Simulation summary

rhombohedral CaMnF₆ (R-3, #148), +0.5% biaxial strain in the (0001) plane; SevenNet-l3i5 (machine-learned potential) (remark: without LO-TO splitting); highest zone-center phonon frequency 594 cm⁻¹
orthorhombic SrCaPd₂O₆ (Amm2, #38); DFT-LDA; formation energy -1.88 eV per atom
trigonal HfV₂C₂N (P3m1, #156); PET-OMat-S (machine-learned potential); lowest optical phonon at the zone centre (negative if imaginary) 114.8 cm⁻¹
cubic Sc₂RuIr (Fm-3m, #225), on the lattice of Sc2RuCo; TPSS; calculated band gap 0.00 eV
orthorhombic PdCu₃ (Pmm2, #25); rMS-RPBEl; density of states within about 0.2 eV of the Fermi level 0.325 states/eV per atom; mean Fermi velocity 7.036 10⁵ m/s
MgGd3O (Pm-3m); MACE-MPA-0 (machine-learned potential) (remark: not the ground state); lowest optical phonon at the zone centre (negative if imaginary) 83.31 cm⁻¹
LaTiAs2 (R-3m); GGA-PBEsol; formation energy -1.16 eV per atom
chalcopyrite CuBSe₂; HSE06 hybrid DFT; volume 17.0 Å³ per atom